DFT results

Task: estimate the PBEsol result for Sc5Ge3 (space group P6_3/mcm) (-3% (0001) biaxial strain).
Answer: energy relative to the unstrained structure 28.91 meV/atom and average in-plane stress (σxx + σyy)/2 (tensile > 0) -8.335 GPa

Task: estimate the SOGGA11 result for ZnPd2Pt5 (space group I4/mmm) (+2.4% biaxial strain parallel to (100), zero out-of-plane strain).
Answer: calculated VBM–CBM gap 0.00 eV

Q: What does HISS+SOC give for RbCuAg2Se2 (space group C2/m)?
A: The calculated minimum vertical band gap is 3.162 eV and the orientationally averaged effective hole mass (harmonic average) is 0.640 m₀.

Task: estimate the r2SCAN-L result for CuPtAgAl (space group F-43m).
Answer: volume per atom 14.9 Å³/atom

Q: What does r2SCAN give for Pd6MnTa (space group P4/mmm) (10 GPa)?
A: The elastic stiffness c13 is 192.2 GPa, the elastic stiffness c33 is 324.3 GPa, the elastic stiffness c44 is 132.8 GPa, the maximum local spin moment is 4.295 μB, the Poisson's ratio (Hill) is 0.314 and the polycrystalline longitudinal sound velocity is 5.448 km/s.

Task: estimate the vdW-DF2 result for GeAs2Te4 (space group R3m) (R3m atomic arrangement with 30% mixed pairs) (remark: doubtful: it includes the strain energy of another functional's geometry).
Answer: ΔEf 0.17 eV atom⁻¹

Q: What does PBEsol give for Zn5Au2Pd (space group I4/mmm)?
A: The electronic density of states near the Fermi level (within about 0.2 eV) is 0.214 states/eV per atom.

Task: estimate the rigid-ion Morse (force field) result for TiSi3O8 (space group P2/m) (+1% (001) biaxial strain).
Answer: energy relative to the unstrained structure 2.935 meV/atom and average in-plane stress (σxx + σyy)/2 (tensile > 0) 5.230 GPa